Simulation summary

Within PET-OMat-S (machine-learned potential), Ca2HfIr3 (space group P63/mmc) is found to have a lowest optical phonon frequency at Γ (imaginary shown as negative) of 63.62 cm^-1.

ZnCaAsCl (space group No. 166) was studied in PET-OMAD-S+D3(BJ) (machine-learned potential), where its lowest optical phonon frequency at Γ (imaginary shown as negative) equals 46.95 cm^-1.

Al₃NiNb₂ (space group No. 194) was studied in GGA-PBEsol, where its lowest optical phonon frequency at Γ (imaginary shown as negative) equals 134.0 cm^-1.

In3Ga5Se4S4 (space group Pm) was studied in rVV10, where its lowest optical phonon frequency at Γ (imaginary shown as negative) equals 41.17 cm^-1.

WLuBa₂O₆ (space group No. 225) was studied in PET-OMat-S (machine-learned potential), where its lowest optical phonon frequency at Γ (imaginary shown as negative) equals 66.73 cm^-1.

Y₃C₂ (space group No. 166) was studied in SevenNet-l3i5 (machine-learned potential), where its lowest optical phonon frequency at Γ (imaginary shown as negative) equals 82.23 cm^-1.

Within GGA-PBEsol, PtNiAgAl3 (space group P3m1) is found to have a lowest optical phonon frequency at Γ (imaginary shown as negative) of 54.00 cm^-1.

TiAl₂SrO₆ (space group No. 15) was studied in rigid-ion Morse (force field), where its lowest optical phonon frequency at Γ (imaginary shown as negative) equals -31.22 cm^-1.

Ta₂Cr₂C₃ (space group No. 12) was studied in PET-OMat-S (machine-learned potential), where its lowest optical phonon frequency at Γ (imaginary shown as negative) equals 133.0 cm^-1.

Within GGA-PBEsol, Cr5Fe3 (space group Cmmm) is found to have a lowest optical phonon frequency at Γ (imaginary shown as negative) of 75.68 cm^-1.

Within SevenNet-l3i5 (machine-learned potential), MgSr₄Ba₅ (space group No. 123) is found to have a lowest optical phonon frequency at Γ (imaginary shown as negative) of 18.59 cm^-1.

Li₂TeI₆ (space group No. 148) was studied in PET-MAD-S 1.6+D3(BJ) (machine-learned potential), where its lowest optical phonon frequency at Γ (imaginary shown as negative) equals 54.26 cm^-1.

Within EAM (force field), Ni₂Pt₅Co₂Fe (space group No. 10) is found to have a lowest optical phonon frequency at Γ (imaginary shown as negative) of 43.90 cm^-1.

PdAgZnIn (space group F-43m) was studied in PET-OMat-S (machine-learned potential), where its lowest optical phonon frequency at Γ (imaginary shown as negative) equals 86.68 cm^-1.

Within PET-OMat-S (machine-learned potential), Ti₂GeN (space group No. 166) is found to have a lowest optical phonon frequency at Γ (imaginary shown as negative) of 103.5 cm^-1.

Within GGA-PBEsol, BaIr4Ge6 (space group I-42m) is found to have a lowest optical phonon frequency at Γ (imaginary shown as negative) of 83.21 cm^-1.

CrMgRbBr₆ (space group No. 149) was studied in PET-OMat-S (machine-learned potential), where its lowest optical phonon frequency at Γ (imaginary shown as negative) equals 43.29 cm^-1.

Within PET-OMat-S+D3(BJ) (machine-learned potential), ZnCdMgS₃ (space group No. 44) is found to have a lowest optical phonon frequency at Γ (imaginary shown as negative) of 57.70 cm^-1.

ordered SrS₀.₈Se₀.₂ (space group No. 12) was studied in MACE-MPA-0 (machine-learned potential), where its lowest optical phonon frequency at Γ (imaginary shown as negative) equals 73.37 cm^-1.

Within PET-OMat-S (machine-learned potential), Sc₂SbSe (space group No. 187) is found to have a lowest optical phonon frequency at Γ (imaginary shown as negative) of 126.4 cm^-1.

Within PET-OMat-S (machine-learned potential), Ir₅Cr (space group No. 123) is found to have a lowest optical phonon frequency at Γ (imaginary shown as negative) of 79.34 cm^-1.

WTa₄C₅ (space group No. 139) was studied in GGA-PBEsol, where its lowest optical phonon frequency at Γ (imaginary shown as negative) equals 90.92 cm^-1.

Within GGA-PBEsol, Pb₄Mg₃Se₇ (space group No. 12) is found to have a lowest optical phonon frequency at Γ (imaginary shown as negative) of 42.47 cm^-1.

MoIr2Co (space group I4/mmm) was studied in SevenNet-0 (machine-learned potential), where its lowest optical phonon frequency at Γ (imaginary shown as negative) equals 105.9 cm^-1.

Zr₂Lu₂O₇ (space group No. 12) was studied in SevenNet-l3i5+D3(BJ) (machine-learned potential), where its lowest optical phonon frequency at Γ (imaginary shown as negative) equals 48.34 cm^-1.

LaY2Sc2 (space group P4/mbm) was studied in PET-OMat-S (machine-learned potential), where its lowest optical phonon frequency at Γ (imaginary shown as negative) equals 37.84 cm^-1.

Y2PdCuAl4 (space group Amm2) was studied in GGA-PBEsol, where its lowest optical phonon frequency at Γ (imaginary shown as negative) equals 108.8 cm^-1.

Within GGA-PBEsol, VTi₃C₂Sb₂ (space group No. 156) is found to have a lowest optical phonon frequency at Γ (imaginary shown as negative) of 84.01 cm^-1.

TaNbMoP3 (space group Cm) was studied in GGA-PBEsol, where its lowest optical phonon frequency at Γ (imaginary shown as negative) equals 139.6 cm^-1.

Ge2Sb2SeTe4 (space group Cm) was studied in PET-OMat-S (machine-learned potential), where its lowest optical phonon frequency at Γ (imaginary shown as negative) equals -50.00 cm^-1.

Y2ZrZn3 (space group P-3m1) was studied in GGA-PBEsol, where its lowest optical phonon frequency at Γ (imaginary shown as negative) equals 78.27 cm^-1.

Within MACE-MPA-0 (machine-learned potential), SnNiCuAg (space group No. 11) is found to have a lowest optical phonon frequency at Γ (imaginary shown as negative) of 50.77 cm^-1.